{"formula": "orthorhombic LiP2Rb2Sc", "sg": "Ibam", "xc": "HSEsol", "average volume per atom [Å³ per atom]": 26.5}